Calculated properties

1. Pd3Sn (space group Fm-3m): hybrid DFT (HSE06) calculated bandgap 0.00 eV